SrNiGe3 (I4mm), Co substituting for Ni, 1 in 5
functional: SevenNet-0 (machine-learned potential)
energy of substitution: 0.17 eV

Bi3InTe6 (Cm), Ge substituting for Bi (site 3 of 3), 1 in 9
functional: rVV10
a-axis lattice constant: 7.660 Å
b-axis lattice constant: 4.454 Å
lattice parameter c: 20.42 Å
mean dopant–neighbour distance over the 6 closest atoms: 3.110 Å
volume change per atom: -2.083 %

LaIr3Pt2 (P6/mmm, #191), neutral iridium antisite on the platinum site, 36-atom cell, from the pure elements
functional: rev-vdW-DF2
remark: doubtful: it includes the strain energy of another functional's geometry
E_f: 0.68 eV

Sc2Mn2CoAl (C2/m, #12)
functional: mBEEF
remark: doubtful: it includes the strain energy of another functional's geometry
ΔEf: -0.17 eV atom⁻¹

ordered Mg0.25Zn0.75S0.75Se0.25 (P3m1, #156)
functional: r²SCAN
mean atomic volume: 21.1 A^3/atom

BaZrPd2Sb2 (P-3m1, #164)
functional: PET-OMAD-S (machine-learned potential)
compression modulus: 74 GPa

BaScSn (100) surface (P4/nmm, #129), 9.9 Å film
functional: r²SCAN
D(E) averaged from about 0.2 eV below to about 0.2 eV above EF: 1.262 states/eV per atom

B2 RuAl (Pm-3m, #221), rhenium-on-aluminum substitution, 1 in 16
functional: GGA-PBEsol
D(E) averaged from about 0.4 eV below to about 0.4 eV above EF: 0.681 states/eV per atom

CaPt2GeSi (100) surface (P4/nmm, #129), 10.6 Å film
functional: r²SCAN
D(E) averaged from about 0.2 eV below to about 0.2 eV above EF: 0.371 states/eV per atom

RuCo4Al5, slab model of the (101) surface, about 11 Å thick ({510} on the underlying cubic axes), with Cu for the outermost Al
functional: GGA-PBEsol
average distance from each atom to its closest neighbor: 2.428 Å
height difference Δz between the highest and lowest atoms: 10.43 Å
distance from a substituted site to the nearest host atom in the film: 2.435 Å

In2Te (Cmcm), (100) surface, 8.7 Å film
functional: GGA-PBEsol
D(E) averaged from about 0.2 eV below to about 0.2 eV above EF: 0.343 states/eV per atom

Ag2Sn3Se8 (C2/m, #12)
functional: LDA
remark: doubtful: it includes the strain energy of another functional's geometry
ΔEf: -0.16 eV atom⁻¹

Mg3HgS4 (Cmmm)
functional: r²SCAN
calculated widest gap in the density of states around EF: 0.634 eV
calculated E_gap (HOMO-LUMO): 0.634 eV

ordered MoS0.5SeTe0.5 (P3m1, #156), neutral tellurium monovacancy, 24-atom cell, from the pure elements
functional: rMS-RPBEl
remark: doubtful: it includes the strain energy of another functional's geometry
E_f: 1.87 eV

HfVS2Te2, two-dimensional (2D) nanosheet
functional: rVV10
WF: 5.26 eV

CoC14N2H18O5 (Pm, #6), chlorine-on-oxygen substitution (site 1 of 5), 1 in 5
functional: r²SCAN
total magnetization of the cell: 2 μ_B
largest local magnetic moment (spin contribution): 2.479 μ_B